Calculated properties

Formula, Symmetry, Case, Theory, Surface energy [J/m²]
AlZr3N4(1 0 0) slab, Pm-3m, -, r²SCAN, 1.3
Cs2TeO4, Pnma, (101) surface, r²SCAN+rVV10, 0.3
Ta11W5(1 0 1) slab, Pm, -, r²SCAN+rVV10, 3.2
LiTiPd6, P4/mmm, (100) surface, r²SCAN, 1.5